DFT results

* CaRhSn2, (001) film, about 15 Å thick, with Pb for the outermost Sn: SCAN+rVV10 workfunction 3.9 eV
* hexagonal Al6Cu3Sr2 (P-62m), (10-10) surface, 20.1 Å film: v2-sregTM workfunction 3.0 eV
* BaSr2In3, (101) film, about 8 Å thick ({310} on the underlying cubic axes): TASK (remark: doubtful) workfunction 2.5 eV
* tetragonal AlGa2 (P4/mmm), (001) surface, 12.2 Å film: r²SCAN+D3(BJ) workfunction 4.4 eV